Cd4ZnHg3Se4Te4 (space group Cm) was studied in HSE06 (remark: doubtful: it includes the strain energy of another functional's geometry), where its ΔE_mix vs. R3m CdZnSeTe and R3m CdHgSeTe equals -3.351 meV per atom.

Within GAM, the (110) surface of MgZrZn2 (space group Fm-3m) (11.5 Å film) (remark: doubtful: it includes the strain energy of another functional's geometry) is found to have a surface energy σ of 1.40 J/m^2.

the InAl2NAs2 (010) surface (space group Cm) (film thickness 5.6 Å) was studied in HSE06 (remark: doubtful: it includes the strain energy of another functional's geometry), where its surface energy σ equals 0.67 J/m^2.

The (100) surface of Cs2TlSb (space group Imm2) (9.2 Å film) was studied in HSE06, where its ionization potential (IP) equals 2.08 eV.

Within LDA (VWN), a 2D form of TaS2 is found to have an electronic density of states near the Fermi level (within about 0.4 eV) of 0.482 states/eV per atom.

Within rev-vdW-DF2, Zr8Al4CN3 (space group P-3m1) is found to have an electronic density of states near the Fermi level (within about 0.4 eV) of 0.377 states/eV per atom.

Within r2SCAN, Sc3Te4 (space group Cmmm) is found to have an a-axis length of 8.368 angstrom, a length of lattice vector b of 11.56 angstrom and a unit-cell edge length c of 4.132 angstrom.

Within r2SCAN, Cd5HgS3TeSe2 (space group Cm) is found to have a mean atomic volume of 28.2 Å3/atom.

Within PBEsol, LiMgPdSn-type CrFeCoGe is found to have a mean atomic volume of 11.2 Å3/atom.

Ta4SiSe8 (space group F-43m) was studied in PBEsol, where its electronic density of states near the Fermi level (within about 0.4 eV) equals 0.576 states/eV per atom.

the ScNiSn (110) surface (space group F-43m) (film thickness 8.6 Å) was studied in mBEEF, where its workfunction equals 3.83 eV.

Hf3TiNbN5 (space group R3m) was studied in AM05 (remark: doubtful), where its electronic density of states near the Fermi level (within about 0.4 eV) equals 0.369 states/eV per atom.

Within HSE12, a nickel substitutional on copper (NiCu) (site 1 of 4) in Mg3YCu8 (space group Cm) (1 in every 24 substituted) is found to have an electronic density of states near the Fermi level (within about 0.4 eV) of 0.363 states/eV per atom.

ordered KHgAs0.5Sb0.5 (space group P3m1) was studied in PET-OMat-S (machine-learned potential), where its enthalpy of formation equals -0.34 eV per atom.

Within r2SCAN, a (100) thin film of Hf3Si (about 11 Å thick, with manganese in place of the outermost hafnium) is found to have an electronic density of states near the Fermi level (within about 0.2 eV) of 0.678 states/eV per atom, an electron spin polarization in an energy window around E_F of -5.42 % and a largest local magnetic moment (spin contribution) of 4.158 μ_B.

Within PBEsol, the (100) surface of YZn2Ga2 (space group P4/nmm) (4.1 Å film) is found to have a workfunction of 4.09 eV.